* amorphous InGaZnO4 generated with a cooling rate of 3 K/ps, O atom (bonded to 2 In and 1 Zn at 1.90 to 2.13 Å), melt-quench model no. 1, without defects: r²SCAN (remark: such values missed their lab check; a learned potential made the glass) C_Q (e²qQ/h) of ¹⁷O 6.14 MHz, EFG tensor asymmetry 0.49